anatase TiO2 (I41/amd), Mn on Ti's site, charge 0, spin 3/2, about D2d symmetry, nucleus: Mn with 6 O at 1.89 to 1.90 Å, part of the defect and with the most spin | PBEsol on HSE06 geometries | spin-up minus spin-down electron count in the atom's Voronoi cell: 2.647 electrons
silicon, defect pair of a chlorine interstitial and substitutional bismuth, spin magnetic moments of 1 and 0 μB in charge states +1 and 0, respectively | DD-r²SCAN (remark: it has rearranged away from the named sites; one charge is never the lowest (negative U); the pair isn't bound at some charges; such values missed their lab check) | vertical PL energy, conduction band electron captured by the defect at q = +1: 0.57 eV | vertical optical transition energy for electron ionization at q = 0: 0.83 eV | vertical emission energy for radiative hole capture at charge state 0: 0.32 eV | vertical photoionisation energy for hole release from charge state +1: 0.57 eV
an extra Rh atom in amorphous SiO2 with one OH group to six Si, charge +2, Fermi level at mid-gap, mean over cells' lowest sites | r²SCAN+rVV10 on r²SCAN geometries (remark: not checked against measurements; the glass is a bond-switching model) | solution energy with bulk rhodium as the reference state: 5.23 eV | solution energy relative to a free rhodium atom: -0.56 eV
O_i in the interfacial region of HfO₂ on Ge(001), 5.9 Å into the amorphous HfO2 from interface 1, the upper (001) face of Ge against HfO2, bonded to 3 Hf + 1 O at charge 0, bonded to 3 Hf at charge -2 | HSE06 (remark: one site in one model; one charge is only metastable; includes a wider rearrangement of the stack; the defect moves or rebonds away from this site; its depth differs with its charge; this method missed its lab check; includes rebonding) | mass-weighted structural difference between the equilibrium geometries in charge states -1 and -2: 23.1 amu^½ Å
beta-Ga2O3 (C2/m), Os on Ga's site, charge +1, spin 1, on the Ga site with 6 O at a mean 2.00 Å, about Cs symmetry, nucleus: O with 3 Ga at 1.90 to 2.17 Å and 1 Os at 1.98 Å, 1.98 Å from the atom with the most spin | DD-PBE0 on HSE06 geometries | ¹⁷O Fermi contact term: -0.55 MHz | ¹⁷O anisotropic hfi parameter (A∥ − a)/2: 3.42 MHz | oxygen-17 quadrupole coupling constant (QCC): -2.55 MHz | spin-up minus spin-down electron count in the atom's Voronoi cell: 0.081 electrons
monoclinic hafnium oxide (P2₁/c), defect pair of an oxygen monovacancy and substitutional sulfur on the oxygen site, S = 1/2 center of charge -1 and roughly C1 symmetry, on one O site coordinated by 3 Hf at 2.08 Å on average and another by 3 Hf at 2.08 Å on average | HSE06 (remark: this charge is never the stable one) | integrated spin density summed over all Hf sites: 0.68 electrons | integrated spin density summed over all O sites: 0.28 electrons | integrated spin density summed over all S sites: 0.04 electrons
gaseous Ru(CO)2(CNMe), name: dicarbonyl(methyl isocyanide)ruthenium | G0W0@ωB97X-D3(BJ)//ωB97X-D3(BJ) (remark: not checked against measurements) | binding energy of occupied level 1, counted from the highest, with levels of like energy grouped: 6.3 eV | binding energy of occupied level 2, counted from the highest, with levels of like energy grouped: 7.5 eV | binding energy of occupied level 3, counted from the highest, with levels of like energy grouped: 7.7 eV | binding energy of occupied level 4, counted from the highest, with levels of like energy grouped: 8.8 eV | binding energy of occupied level 5, counted from the highest, with levels of like energy grouped: 13.1 eV | binding energy of occupied level 6, counted from the highest, with levels of like energy grouped: 13.3 eV
[NbO(C₁₀H₁₃N₂O₈)(H₂O)] in aqueous solution, pentagonal bipyramidal, singlet, ligand bound by 2 amine N and 3 carboxyl O, protonated at carboxyl O; ligand, in any protonation state: ethylenediaminetetraacetate | ωB97M-V/SMD//B3LYP-D4 with 12 explicit outer waters | combined IAO charge of all outer-sphere H2O molecules: -0.06 e
α-cristobalite SiO₂(101) with a single-silanol density of 4.9 nm⁻², band of the bend of OH bonded to Hf (2 modes per cell) at the reacting site before the step Hf-O-H* + Zr(NMe2)4 → Hf-O-Zr(NMe2)3* + HNMe2 (earlier: HfCl4 binds at O-H and loses Cl as HCl, then H2O replaces the grafted group's Cl with OH, releasing HCl (three times)), supercell cross-section 1.6 nm² | r²SCAN+rVV10 (remark: such values missed their lab check in r2SCAN+rVV10; less sure, as it couples to atoms that were held) | harmonic vibrational frequency (intensity-weighted average): 645 1/cm | harmonic frequency with H replaced by D: 480 1/cm
boron carbide (Cm), manganese interstitial | r2SCAN (remark: a lower state may be missing) | Mn local moment for q = +1 (PAW sphere): 2.95 Bohr magnetons | Mn local moment for q = 0 (PAW sphere): 2.17 Bohr magnetons | Mn local moment for q = -1 (PAW sphere): 1.69 Bohr magnetons | Mn local moment for q = -2 (PAW sphere): 1.03 Bohr magnetons
monoclinic zirconia, defect pair of a hydrogen interstitial and substitutional strontium on the zirconium site, charge -1, atom: Zr with 7 O at 2.13 to 2.19 Å and 1 H at 2.31 Å, 2.3 Å from the defect | r²SCAN ΔSCF (remark: such values missed their lab check, which had only other elements) | ΔEB(Zr 3d) relative to the perfect crystal: 0.01 eV | initial-state term of ΔEB(Zr 3d) (defective minus perfect crystal): 0.01 eV | screening contribution to the Zr 3d binding-energy shift with respect to the pristine crystal: 0.00 eV
free-standing (010) slab of polar orthorhombic (Pca21) ZrO₂ with 6 cation layers, polar axis c, bare 2×1 supercell (54 Å²), 1 La_Zr and 1 H_i in the outermost cation layer | LDA on r²SCAN+rVV10 geometries (remark: not checked against measurements) | energy to dissolve hexagonal La₂O₃ along with H₂O in the host and precipitate monoclinic ZrO₂: -2.209 eV per La | doping-induced shift of the dopant-side vacuum level relative to the far-side vacuum level: -1.64 eV
magnesium oxide, vacancy-assisted diffusion of substitutional carbon on oxygen sites, path: the lowest for long-range travel, charge -2 | PBEsol (remark: a rival form or path lies close; not checked against measurements) | migration volume (positive if pressure raises the barrier): 8.8 Å^3 | rate of change of the diffusion barrier with equibiaxial tensile strain in the (001) plane, lowest value over orientations: -201 meV/% | dE_m/dε for in-plane biaxial strain, (001) plane (ε > 0 in tension, max. over orientations): -79 meV/% | minimum strain derivative of the migration barrier over orientations, uniaxial stress along [110] (tensile strain positive): -216 meV/% | upper limit over orientations of the slope of hopping barrier versus tensile strain, uniaxial loading along [110]: 28 meV/%
an O vacancy with added 2 H near the interface of orthorhombic Hf0.5Zr0.5O2(100) on amorphous SiO2, 3.0 Å into the orthorhombic Hf0.5Zr0.5O2 from interface 1 | r2SCAN (remark: one site in one model; a nearby site is lower; a lower state of another sort isn't counted; not checked against measurements) | binding energy (positive if bound) relative to 2 separate atoms of interstitial H 6.2 Å into the orthorhombic Hf0.5Zr0.5O2 (Fermi level at mid-gap of orthorhombic Hf0.5Zr0.5O2): 0.43 eV
amorphous In-Ga-Zn-O (In:Ga:Zn = 1:1:2), In atom (bonded to 5 O; 3.64 Å from the defect) at interstitial H (charge -1; as H on metal; nearest metals Ga at 1.7 Å, In at 1.9 Å, Zn at 2.8 Å, Zn at 2.9 Å and Zn at 3.2 Å) | LAK on r²SCAN geometries (remark: such values missed their lab check, which had only other elements; a learned potential made the glass; usually not the lowest form at this charge) | ¹¹⁵In nuclear quadrupole coupling constant (C_Q): 257 MHz
palladium monosilicide (Pnma), structure type MnP, b < a < c, shear plane (010), shear direction [100], all other σij = 0 | PBEsol | shear stress (true) at 1.4% applied shear strain: 1.23 GPa | shear stress (true) at 3.5% applied shear strain: 3.03 GPa | shear stress (true) at 7% applied shear strain: 5.74 GPa | shear stress (true) at 10.5% applied shear strain: 7.93 GPa | shear stress (true) at 14% applied shear strain: 9.29 GPa | shear stress (true) at 17.5% applied shear strain: 9.90 GPa
Te-substituted GaP (F-43m, 3.12% Te occupancy on the P site, 7.7×10²⁰ cm⁻³), periodic dopants in charge state q = 0, undoped lattice parameters from r2SCAN, w/o SOC | r2SCAN (remark: not checked against measurements; the sampled k-points may miss some valleys) | Fermi energy EF above the conduction-band minimum (CBM): 0.218 eV
the second transition state in the aqueous cleavage of the Si-O bond of Si(OH)3-OSiH3 (a cluster model of SiO2) by H3PO4, 1 further explicit water, etchant at 1 mol/L, associative path; at this point: H transfer | B3LYP-D4/C-PCM | Si–O_LG distance (LG: leaving group): 1.838 angstrom | imaginary-mode frequency νi (magnitude): 360 1/cm
β-Si3N4(0001) with 6.0 NH2 and 6.0 NH per nm², reaction N-SiH2(NHtBu)* + NH2 → N-SiH(NHtBu)* + NH3 (hydrogen abstraction by a radical; following N-H* + SiH2(NHtBu)2 → N-SiH2(NHtBu)* + tBuNH2; the grafted Si is bonded to one NH of the surface), 1.50 nm² cell | transition-state theory on HSE06-D3(BJ)//r²SCAN+rVV10 (remark: not checked against measurements) | decadic logarithm of the rate of passage over the barrier (s⁻¹ per empty site) starting from gas at 1 Torr and 100 °C: 4.7 | decadic logarithm of the rate of passage over the barrier (s⁻¹ per empty site) starting from gas at 1 Torr and 200 °C: 4.4 | decadic logarithm of the rate of passage over the barrier (s⁻¹ per empty site) starting from gas at 1 Torr and 300 °C: 4.2 | decadic logarithm of the rate of passage over the barrier (s⁻¹ per empty site) starting from gas at 1 Torr and 400 °C: 4.1 | log10(kf/s⁻¹) at 100 °C starting from the adsorbed pre-reaction complex: 11.4 | log10(kf/s⁻¹) at 200 °C starting from the adsorbed pre-reaction complex: 11.5
Ru(acac)2(CO)2 adsorbed on Al-terminated RuAl(100) precovered with 11.2 H per nm², 1.61 nm² cell, acac: acetylacetonate | RPBE//rev-vdW-DF2 (remark: the same calculation in rev-vdW-DF2 missed its lab check on clean surfaces) | energy of adsorption (negative = exothermic): -2.24 eV | change in E_ads with respect to the pristine surface (positive = less strongly bound): -0.04 eV
Sb-substituted CdTe (F-43m, 6.25% Sb occupancy on the Te site, 9.0×10²⁰ cm⁻³), periodic dopant array, charge state q = 0, cell fixed to the undoped r2SCAN+rVV10 lattice, no SOC | LAK on r²SCAN geometries (remark: not checked against measurements) | rms hole–impurity matrix element times supercell volume at momentum transfer 0.68 Å⁻¹, 0.19 eV from the band edge: 180 eV Å³
aqueous cleavage of the Ge-Ge bond of Ge(OH)2-Ge on an edge of a ten-atom cage cut from germanium and capped with H, as on a (100) face (a cluster model of germanium) by HF2⁻, 3 additional explicit water molecules, 1 M etchant, associative mechanism | r²SCAN-D4/SMD//B3LYP-D4 (remark: this method missed its lab check; ωB97M-V's barriers for Ge and SiGe are far above those from measured etch rates) | Gibbs energy of activation at 25 °C taken as the largest increase from the reactants or any preceding minimum: 97.3 kJ/mol | base-10 logarithm of the per-bond Eyring rate in s⁻¹ at 25 °C and an etchant concentration of 1 mol L⁻¹: -4.2
reaction Si(OH)₃-SiF₃ + HF₂⁻ (Si-Si cleavage, aqueous, Si cluster model), 3 additional explicit water molecules, 1 M etchant, associative mechanism | PBE0-D3(BJ)/SMD//B3LYP-D4 (remark: this method missed its lab check) | ΔG(separated reactants → reactant complex) at 25 °C: -0.1 kJ/mol | Gibbs free energy of the first transition state (Si-F bond formation) relative to the separated reactants at 25 °C: 31.8 kJ/mol | relative Gibbs energy of intermediate 1 (adduct, 25 °C, separated reactants = 0): 0.5 kJ/mol | Gibbs energy change from the separated reactants to transition state 2 (Si–Si bond scission) at 25 °C: 20.9 kJ/mol | Gibbs free energy of the second intermediate (bond cleaved, new group on the central atom) relative to the separated reactants at 25 °C: -7.2 kJ/mol | Gibbs free energy of the third transition state (Si–O bond formation with 2 H transfers) relative to the separated reactants at 25 °C: -6.4 kJ/mol
Si diffusion along the coincidence interface of Rh(111) with bcc Ta(110), coincidence lattice with 6:5 surface cells, θ = 19.5°, ε(Ta) = -0.4%, -2.4% | PBEsol (remark: the same calculation in r2SCAN missed its lab check; an idealized interface; metastable, as the host can rebuild around the defect) | E(Si_Rh + V_Rh pair) − E(most stable Si state there): 1.34 eV